{"compound": "bare amorphous InGaZnO4", "system": "reaction AlCl3 → AlCl2* + Cl* (dissociative adsorption), 1.16 nm² cell", "method": "r2SCAN+rVV10", "remark": "one patch of a glass that a learned potential made", "Al-O distance at the transition state (a bond that the reaction forms) [Å]": 1.85, "Cl-Zn distance at the transition state (a bond that the reaction forms) [Å]": 2.21, "Al-Cl distance at the transition state (a bond that the reaction breaks) [Å]": 2.72}